Calculated properties

mBEEF predicts that cubic Mg4SrBa (F-43m, #216) has a density of states within about 0.2 eV of the Fermi energy of 0.861 states/eV per atom.

HSE06 predicts that WRu3C4 (R3m) has a density of states within about 0.2 eV of the Fermi energy of 0.328 states/eV per atom.

r²SCAN+SOC predicts that rhombohedral AgAuZnLa (R3m, #160) has a density of states within about 0.2 eV of the Fermi energy of 0.671 states/eV per atom and an average Fermi velocity of 4.670 10⁵ m/s.

GGA-PBEsol predicts that orthorhombic Pb3Sn2Si3 (Cmm2, #35) has a density of states within about 0.2 eV of the Fermi energy of 0.173 states/eV per atom.

GGA-PBEsol predicts that hexagonal Ni2Nd2GeSi (P-6m2, #187) (remark: doubtful) has a density of states within about 0.2 eV of the Fermi energy of 2.061 states/eV per atom.

GGA-PBEsol gives MoPt2-type Ni2V (biaxial ε_∥ = -0.8%, (001) plane) a density of states within about 0.2 eV of the Fermi energy of 0.823 states/eV per atom, an average Fermi velocity of 3.578 10⁵ m/s, an elastic strain energy of 1.960 meV atom⁻¹ and a mean in-plane stress (negative in compression) of -3.768 GPa.

LDA+SOC predicts that rhombohedral InAu3Sc4 (R-3m, #166) (at a pressure of 4.5 GPa) has a density of states within about 0.2 eV of the Fermi energy of 0.828 states/eV per atom.

BEEF-vdW predicts that VO2(R) (at a pressure of 10 GPa) has a density of states within about 0.2 eV of the Fermi energy of 0.489 states/eV per atom, a spin polarisation in the vicinity of the Fermi level of 98.59 % and a maximum atom-resolved spin moment of 1.058 μB.

HSE06 gives FeB-type TiB a density of states within about 0.2 eV of the Fermi energy of 0.336 states/eV per atom.

optB88-vdW gives orthorhombic IrCrTe (Cmcm, #63) a density of states within about 0.2 eV of the Fermi energy of 0.411 states/eV per atom.

LDA predicts that tetragonal ZnZr3Hf2 (P4/mmm, #123) has a density of states within about 0.2 eV of the Fermi energy of 1.327 states/eV per atom.

HSE12s predicts that orthorhombic NbTa5 (Cmmm, #65) has a density of states within about 0.2 eV of the Fermi energy of 1.090 states/eV per atom.

r²SCAN+SOC gives Zr3NbN4 (I4/mmm) a density of states within about 0.2 eV of the Fermi energy of 0.381 states/eV per atom.

r²SCAN predicts that CrRh2 (P63/mmc) (+1% biaxial strain in the (11-20) plane) has a density of states within about 0.2 eV of the Fermi energy of 0.759 states/eV per atom, an elastic strain energy of 4.420 meV atom⁻¹ and a mean in-plane stress (negative in compression) of 5.369 GPa.

BEEF-vdW gives NbRuCo2 (P4/mmm) (on the lattice of VRuCo2) a density of states within about 0.2 eV of the Fermi energy of 0.944 states/eV per atom, an average Fermi velocity of 3.564 10⁵ m/s and a maximum atom-resolved spin moment of 0.000 μB.

HSE06 predicts that tetragonal GaAu (I41/amd, #141) has a density of states within about 0.2 eV of the Fermi energy of 0.372 states/eV per atom and an average Fermi velocity of 9.172 10⁵ m/s.